Calculated properties

[RPBE//rev-vdW-DF2] the reaction RhCp(CO)2* → Rh(cyclo[CCHCHCHCH])(CO)2* + H* on Rh(111) precovered with 5.7 NH per nm², 1.57 nm² cell: activation barrier from the adsorbed reactant = 1.65 eV, energy of the transition state relative to the gas-phase reactant = 1.18 eV, energy of the transition state less that on the clean surface, both relative to the gas = 1.42 eV
[transition-state theory on ωB97M-V//r2SCAN+rVV10] a-SiO2 substrate with 4.1 Si-CH3 sites per square nanometre, reaction MoOCl4 → MoOCl3* + Cl* (opening one of the surface's Si-O bonds), 1.45 nm² supercell, gas pressure 10 Pa (remark: r2SCAN+rVV10 missed its lab check on sticking probabilities; a higher saddle may lie on the way; may include the release of crowding strain; one patch of a glass that a learned potential made; the product can fall back, so it assumes a further step that takes 1 s; the slab may have a lower form; with estimated vibrations): log10 of the net rate per site in s⁻¹, ignoring competing reactions (150 °C) = -17.0, log10 of the net rate per site in s⁻¹, ignoring competing reactions (250 °C) = -16.3, log10 of the net rate per site in s⁻¹, ignoring competing reactions (350 °C) = -15.8, log10 of the net rate per site in s⁻¹, ignoring competing reactions (450 °C) = -15.4
[r2SCAN-D4//ωB97X-D3(BJ)] gas-phase ion-pair formation e⁻ + chd → C6H7⁺ (SMILES [CH]1C=CC=CC1) + H⁻ + e⁻, parent molecule: 1,3-cyclohexadiene (remark: not checked against measurements): thermochemical threshold energy at 0 K = 8.98 eV
[a collision-limit estimate on CCSD(T)//PBE0-D3(BJ)] the gas-phase reaction WCl5(OH) → WCl5 + OH (remark: not checked against measurements; spin-orbit coupling is treated only roughly): log10 of an upper bound on the high-pressure rate constant in s⁻¹ (200 °C) = -12.8, log10 of an upper bound on the high-pressure rate constant in s⁻¹ (300 °C) = -7.5, log10 of an upper bound on the high-pressure rate constant in s⁻¹ (400 °C) = -3.8
[B2GP-PLYP-D3(BJ)//ωB97X-D3(BJ)] gas-phase electron–TeOF4 collision process yielding the TeF4⁺ fragment ion, a neutral O atom and 2 free electrons (remark: not checked against measurements): thermochemical threshold energy at 0 K = 13.93 eV
[CCSD(T)//ωB97X-D3(BJ)] dipolar dissociation (DD) channel e⁻ + TeOF3 → O⁻ + [TeF3]⁺ + e⁻ (gas phase) (remark: not checked against measurements): thermochemical threshold energy at 0 K = 9.91 eV
[binary-encounter-Bethe (BEB) theory on Hartree-Fock orbitals with an ωB97M-V threshold] gaseous Rh(acac)3, name: tris(acetylacetonato)rhodium (remark: not checked against measurements; Hartree-Fock's electronic state may differ from DFT's): electron-impact ionization rate coefficient (Maxwellian electrons, kT = 2 eV) = 1.4e-15 m³/s, electron-impact ionization rate coefficient (Maxwellian electrons, kT = 3 eV) = 9e-15 m³/s, electron-impact ionization rate coefficient (Maxwellian electrons, kT = 5 eV) = 5.4e-14 m³/s, electron-impact ionization rate coefficient (Maxwellian electrons, kT = 10 eV) = 2.9e-13 m³/s
[PBEsol on r2SCAN+rVV10 geometries] freestanding (110)-oriented HfO2 thin film 8 cation layers thick, cut from the ferroelectric orthorhombic Pca2_1 phase, pristine surfaces, 2×1 in-plane supercell, bulk polarization along c (remark: not checked against measurements): surface energy (mean of both faces) = 1.7 J/m2, energy relative to the bulk monoclinic (P21/c) phase = 538.7 meV per cation, energy of the crystal that it was cut from relative to the bulk monoclinic (P21/c) phase = 60.0 meV per cation, magnitude of the difference between its faces' vacuum levels = 0.01 eV
[r²SCAN] a-InGaZnO4, Zn atom (bonded to 5 O; to 4 O without the defect; 3.90 Å from the defect) at interstitial H (charge -1; as a hydroxyl; nearest metals Zn at 2.4 Å, Zn at 2.6 Å, In at 2.8 Å, In at 2.8 Å and In at 2.9 Å) (remark: such values missed their lab check; a learned potential made the glass; it may ionize in a larger cell; metals trap two of the electrons, and in HSE06 such forms are almost never as stable as charge +1): quadrupole coupling C_Q of ⁶⁷Zn = -20.5 MHz, field-gradient asymmetry η = 0.33
[r²SCAN] NiBe (Pm-3m) (remark: the lattice has imaginary phonons at 295 K in one or more functionals): lattice constant a = 2.5885 Å; vs measured: a = 2.62 Å (CsCl type, 50.2 at.% Be)
[B2GP-PLYP-D3(BJ)//ωB97X-D3(BJ)] dipolar dissociation (DD) channel e⁻ + CF3CF2CH3 → F⁻ + [CH3CFCF3]⁺ + e⁻ (gas phase), parent molecule: 1,1,1,2,2-pentafluoropropane (remark: not checked against measurements): thermochemical threshold energy at 0 K = 10.18 eV
[harmonic transition-state theory on optB88-vdW//rev-vdW-DF2] cyclo[C(CH3)(O)CHCHCHCH]_ad → CH3C(O)CHCHCHCH_ad on the (111) surface of Ir (remark: the same calculation in rev-vdW-DF2 missed its lab check on barriers): log10 of the forward rate constant in s⁻¹ (200 °C) = 6.1, log10 of the forward rate constant in s⁻¹ (300 °C) = 7.4, log10 of the forward rate constant in s⁻¹ (400 °C) = 8.4, log10 of the backward rate constant in s⁻¹ (300 °C) = 5.0
[r2SCAN with semicore states] non-crystalline In–Ga–Zn oxide with [In]:[Ga]:[Zn] = 5:1:6, In atom (bonded to 5 O at 2.09 to 2.36 Å), pristine, quenched model 3 (remark: such values missed their lab check, which had only other elements; a learned potential made the glass): quadrupole coupling C_Q of ¹¹⁵In = 234 MHz
[r²SCAN] GaAs (F-43m), Be on Ga's site at the As core of the 90° Shockley partial, Burgers vector 1/6⟨112⟩, line along ⟨110⟩, glide plane (111), core structure: glide set, with the double-period reconstruction, one defect per 16.0 Å of line: distance from Be to its nearest atom (at the core, charge -1) = 2.26 Å, Löwdin charge of Be (at the core, charge -1) = 1.36 e, distance of its best site from the core's centre (charge -1) = 1.1 Å, excess Voronoi volume of its best site in the clean core (charge -1) = 3.0 %
[PBE0-D3(BJ)//ωB97X-D3(BJ)] gaseous GeCl2I, name: dichloroiodogermyl radical (remark: not checked against measurements; probably a little low, as the bonds to iodine come out too short): vertical electron affinity = 2.87 eV, anion vertical detachment energy = 4.14 eV
[rev-vdW-DF2] S substituting for one Cu atom at a depth of 1.8 Å in Cu(100) (remark: this method missed its lab check on pure metals; metastable, as the impurity lies over 1 eV lower away from the site): substitution energy (S taken from gaseous H2S minus H2, Cu returned to solid Cu) = 0.63 eV, segregation energy (from the like site 5.4 Å deep, negative if this site is favored) = 0.14 eV